1. scheelite-type hafnium silicate (I4_1/a), n-type conduction: HSE06 + SOC Seebeck coefficient α for a doping density of 1e+18/cm³ at 600 K -832 uV/K, Seebeck coefficient α for a doping density of 1e+19/cm³ at 600 K -633 uV/K, Seebeck coefficient α for a doping density of 1e+20/cm³ at 600 K -435 uV/K, Seebeck coefficient α for a doping density of 1e+21/cm³ at 600 K -236 uV/K